Au self-diffusion along the Σ5 (210)[001] symmetrical tilt grain boundary in face-centred cubic Au
functional: RPBE
remark: the same calculation in r2SCAN missed its lab check
formation energy of the Au vacancy: 0.20 eV
formation energy of the Au self-interstitial: 0.39 eV